Formula  Symmetry  Theory  Shear modulus [GPa]  Young's modulus [GPa]
Hf2TiNb4C5  P-3m1  r2SCAN meta-GGA  143  357
Hf6N7  P-3m1  r2SCAN meta-GGA  121  314